cubic perovskite rubidium magnesium fluoride by r2SCAN+D4 (remark: without LO-TO splitting) => highest-frequency Γ mode without LO–TO splitting 411 cm^-1